DFT results

rVV10 predicts that Br₅ClGe₂Sr [Cm] has an E_f of -1.4 eV atom⁻¹. TASK gives Ba3TaNbO8 [R3m] a calculated bandgap energy of 6.2 eV. DFT (r2SCAN) predicts that GeHf₄Ni [I422] has a calculated density of 12.59 g/cc, a mean NN distance of 2.736 Å, a unit-cell parameter a of 6.475 Å, a c-axis lattice parameter of 5.319 Å and a mean Ge-site bond distance (CN = 10) of 2.751 Å. PET-OMat-S+D3(BJ) (machine-learned potential) gives Al₃As₂Sb [I4̄m2] (+1.5% isotropic strain within the (110) plane) a strain energy Es of 3.103 meV atom⁻¹ and a direction-averaged in-plane stress σip (positive for tension) of 1.352 GPa.